Simulation summary

A Ta(i) center in beta-silicon nitride (charge -2, spin 1/2, about C1 symmetry) was studied in PBEsol on HSE06 geometries (remark: a lower, rearranged state exists), where its net spin on all the N atoms equals 0.19 electrons, its net spin on all the Si atoms equals 0.08 electrons and its net spin on all the Ta atoms equals 0.73 electrons.

Within r²SCAN on HSE06 geometries, a vacancy of O next to a vacancy of Si in Si2N2O (space group Cmc21) (charge -1, spin 1/2, about C1 symmetry) is found to have a net spin on all the N atoms of 0.97 electrons, a net spin on all the O atoms of 0.00 electrons and a net spin on all the Si atoms of 0.02 electrons.

Within HSE06, a N(O)-P(Si) pair in alpha-quartz silica (charge +1, spin 1/2, about C1 symmetry) is found to have a net spin on all the N atoms of 0.85 electrons, a net spin on all the O atoms of 0.14 electrons, a net spin on all the P atoms of 0.01 electrons and a net spin on all the Si atoms of 0.00 electrons.